orthorhombic MgPd6Ag5 (Cmmm) by DFT-r2SCAN → Pd 4d projected DOS at the Fermi level (states/eV per Pd atom) 0.40, Ag 4d projected DOS at the Fermi level (states/eV per Ag atom) 0.066